formula, space group, case, method, electron affinity χ [eV]
HgZn2S3, R3m, "(11-20) surface, 3.9 Å film", WC, 3.43
KBiSSe, R3m, "(11-20) surface, 10.4 Å film", PBEsol, 3.24
CdZn4Se2Te3, Cm, "(010) surface, 4.2 Å film", vdW-DF2, 3.84
B3NPAs, Cm, "(010) surface plane, 7.4 Å film", r2SCAN+D4, 4.22